According to r2SCAN meta-GGA, a (1 1 1) slab of SnIn₆Ba [P4/mmm, tetragonal] has a surface formation energy of 0.50 J/m^2.
According to HSE06 with r²SCAN's spin-orbit shift, PtTe2 on Mo0.5W0.5Se2 has a calculated energy gap of Mo₀.₅W₀.₅Se₂ of 1.76 eV and a calculated energy gap of PtTe₂ of 0.646 eV.
According to r²SCAN+rVV10 with HSE06 band edges, a hexagonal copper aluminum oxide (10-10)/cubic sodium bromide (100) junction has a valence band step from NaBr to CuAlO₂ of 1.46 eV and a conduction band step from NaBr to CuAlO₂ of -0.378 eV.
At the HSE06+SOC level, a Cd₀.₅₆₂₅Zn₀.₄₃₇₅Se/Hg₀.₃₁₂₅Cd₀.₆₈₇₅S₀.₈₇₅Se₀.₁₂₅ heterostructure, strained to Zn₀.₅Cd₀.₅Se (001) shows a conduction band step from Cd0.5625Zn0.4375Se to Hg0.3125Cd0.6875S0.875Se0.125 of -0.549 eV, a valence band step from Hg0.3125Cd0.6875S0.875Se0.125 to Cd0.5625Zn0.4375Se of 0.232 eV, a calculated energy gap of Cd0.5625Zn0.4375Se of 1.68 eV and a calculated energy gap of Hg₀.₃₁₂₅Cd₀.₆₈₇₅S₀.₈₇₅Se₀.₁₂₅ of 1.37 eV.
At the HSE06 with r²SCAN's spin-orbit shift level, monolayer indium monoselenide stacked on monolayer WSTe shows a calculated energy gap of WSTe of 1.65 eV and a calculated energy gap of InSe of 2.39 eV.
According to r²SCAN with HSE06 band edges, TiN on CdSe(000-1) (remark: this method failed a lab check: a barrier's change between two contacts on one III–V crystal; this method failed a lab check: a barrier's change between two nitrides or other such compounds on Si or Ge) has a Schottky barrier height for electrons of 0.663 eV and a Schottky barrier height for holes of 0.752 eV.
According to r²SCAN+rVV10, R-3c NaNO3(10-11) on Pmc21 AlGaN2(100) [wurtzite (11-20)] has an ideal work of separation (W_sep) of 0.792 J/m^2, a d_min (film–substrate) of 1.91 Å and an interface dipole of -0.721 eV.
According to r²SCAN+rVV10, P213 RhSi(110) on P42/mnm IrO2(110), fit 2 has an ideal work of separation (W_sep) of 2.65 J/m^2, a d_min (film–substrate) of 1.68 Å and a work function of RhSi minus that of IrO₂ of -0.957 eV.
At the r²SCAN+rVV10 level, the tetragonal titanium trialuminide (001)/CuAu-type NbIr(100) interface, coincidence cell 3 shows an ideal work of separation (W_sep) of 4.92 J/m^2, a d_min (film–substrate) of 2.38 Å and a work function of TiAl₃ minus that of NbIr of -0.220 eV.
According to r²SCAN+rVV10, the hexagonal hafnium diboride (10-11)/cubic aluminum arsenide (110) interface (remark: this method failed a lab check: work of separation) has an ideal work of separation (W_sep) of 1.84 J/m^2.
According to r²SCAN+rVV10 with HSE06 band edges, a trigonal SrMg₂Sb₂(0001)/orthorhombic InGaN₂(100) [wurtzite (11-20)] junction has a valence band step from InGaN₂ to SrMg₂Sb₂ of 0.625 eV and a conduction band step from InGaN₂ to SrMg₂Sb₂ of 0.325 eV.
At the r²SCAN+rVV10 level, the hexagonal zirconium(0001)/MgCu2-type ZrW₂(111) interface shows an ideal work of separation (W_sep) of 6.20 J/m^2, a d_min (film–substrate) of 2.92 Å and a work function of Zr minus that of ZrW₂ of -0.753 eV.